Within r2SCAN ΔSCF on HSE06 geometries, an O atom (bonded to 3 Al at 1.80 to 1.87 Å; 2.7 Å from the defect's centre; 4.6 Å into the amorphous Al2O3 from the interface) at an O vacancy (charge +2; 4.4 Å into the amorphous Al2O3 from the interface) in a stack of amorphous SiO2 with an amorphous Al2O3 overlayer (remark: atoms' shifts narrowly missed their lab check; one small model of the interface; includes a wider rearrangement of the stack) is found to have an O 1s core-level shift with respect to the mean binding energy in the interior of a-Al2O3 without the defect of 1.79 eV.
Cl on C's site next to interstitial O in 4H-SiC (P63mc) (4H polytype, charge +1, on the C site with 4 Si at 1.89 Å, atom: O with 2 Si at 1.64 Å, part of the defect) was studied in HSE06 ΔSCF on r2SCAN geometries (remark: such values missed their lab check), where its O 1s binding energy minus that of oxygen substituting for carbon in charge state +2 equals -3.30 eV.